Calculated properties

Q: What does LAK on r2SCAN geometries give for an O atom (bonded to 2 In and 2 Ga; 3.16 Å from the defect) at an O vacancy holding one H (charge -1; as H on metal; the missing O was bonded to 2 In and 1 Ga; nearest metals Zn at 1.7 Å, In at 2.0 Å, In at 2.5 Å, Zn at 3.0 Å and Ga at 3.5 Å) in InGaZnO₄ (amorphous, quench rate = 270 K/ps) (remark: such values missed their lab check; a learned potential made the glass; it may ionize in a larger cell; metals trap two of the electrons, and in HSE06 such forms are almost never as stable as charge +1)?
A: The ¹⁷O QCC (C_Q) is 3.08 MHz.